DFT results

Compound & Space group & Case & Theory & net spin moment [μB per atom] \\
\hline
Nb3Co3Ge2Si & P-62m & -1% biaxial strain in the (10-10) plane & GGA-PBE & 0.2 \\
CdCo2SnO6 & R3 & on the lattice of CdTi2SnO6 & GGA-PBEsol & 0.4 \\